First-principles data

1. subsurface silicon occupying an interstitial position in Al-terminated Al3Ti(110), 1.4 Si atoms/nm², most stable site 2.15 to 5 Å deep: RPBE on rescaled rev-vdW-DF2 geometries (remark: the same calculation in rev-vdW-DF2 missed its lab check on pure metals; metastable, as a structure with a displaced host atom lies over 1 eV lower; reference state: metastable, as a structure with a displaced host atom lies lower) energy relative to adsorbed Si 1.41 eV